First-principles data

HSE predicts that a (001)-oriented Sc2MoO6 surface [P4_2/mnm] (13.9 Å film) has a mean distance to the closest neighbouring atom of 1.923 Å, a z_max − z_min of the slab's atomic positions of 12.10 Å and a minimum distance between any two atoms of 1.831 Å.
GGA-PBEsol predicts that substitutional Ni on the Pt site in PtAuCu6 [P4/mmm] (1 in 4) has a density of states within about 0.4 eV of the Fermi energy of 0.313 states/eV per atom.
GGA-PBEsol predicts that a (010)-oriented ordered Mg0.5Cd0.5S surface [Pmmn] (15.9 Å film) has an IP of 5.3 eV.
GGA-PBEsol gives NaRuO2 [Pnnm] a density of states within about 0.4 eV of the Fermi energy of 0.588 states/eV per atom.